Computed values

Within DFT (r2SCAN), the (001) surface of monoclinic Ca₂W₂N₅ [C2/m] (11.4 Å film) is found to have an average nearest-neighbor distance of 1.978 Å, a z_max − z_min of the slab's atomic positions of 10.27 Å and a closest atom–atom distance of 1.762 Å. The (100) surface of Au8ZnAl2 [P-1] (9.0 Å film) was studied in DFT (r2SCAN), where its average nearest-neighbor distance equals 2.551 Å, its z_max − z_min of the slab's atomic positions equals 7.144 Å and its closest atom–atom distance equals 2.520 Å.